Within PET-OMAD-S (machine-learned potential), Ti2C (#164) is found to have an enthalpy of formation of -0.72 eV/atom.